Calculated properties

| compound | symmetry | system | method | remark | result |
|---|---|---|---|---|---|
| PdO (palladium oxide) | Fm3̄m | - | TPSS | - | density of electronic states g(E) within roughly 0.2 eV on either side of the Fermi level 0.629 states/eV per atom; Fermi velocity averaged over the Fermi surface 6.526 10⁵ m/s |
| antifluorite Na2S | Fm-3m | -0.8% biaxial strain in the (001) plane | LDA | - | strain energy 0.650 meV/atom; mean biaxial stress (tension positive) -0.558 GPa |
| Cs₃RbF₄ (cesium rubidium fluoride) | Cmmm | - | r2SCAN+D3(BJ) | doubtful | hole effective mass (harmonic mean over directions) 2.131 m₀ |
| Ag-Cu-Al compound AgCuAl₄ | P4/mmm | - | rSCAN | - | density of electronic states g(E) within roughly 0.2 eV on either side of the Fermi level 0.306 states/eV per atom |